{"compound": "SrFe2AmO6", "space_group": "Pmn21", "method": "r2SCAN+U", "average net Bader charge per Sr atom [e]": 1.62, "average net Bader charge per Fe atom [e]": 1.89, "average net Bader charge per Am atom [e]": 2.32, "average net Bader charge per O atom [e]": -1.28}